TiHf2NbO8 [P1], neutral Hf vacancy (site 2 of 2), 36-atom cell, from the pure elements by DFT-r2SCAN (remark: doubtful: it includes the strain energy of another functional's geometry) => formation energy 7.35 eV
Ta2O5 [Pbam], neutral O vacancy (site 3 of 3), 28-atom cell, O-rich by DFT-r2SCAN => formation energy 6.53 eV